{"compound": "Ca₂Nb₄Ir₃Pt", "space_group": "Amm2, No. 38", "method": "PET-OMAD-S (machine-learned potential)", "remark": "doubtful: the cell and its end members may not have kept one structure", "energy of mixing ΔE_mix (reference states: CaNb₂Ir₂ and CaNb₂Pt₂, both in space group I4/mmm) [meV/atom]": 3.053}
{"compound": "CaNb₂IrPt", "space_group": "Fmm2, No. 42", "method": "BEEF-vdW", "remark": "doubtful: the cell and its end members may not have kept one structure", "energy of mixing ΔE_mix (reference states: CaNb₂Ir₂ and CaNb₂Pt₂, both in space group I4/mmm) [meV/atom]": 18.63}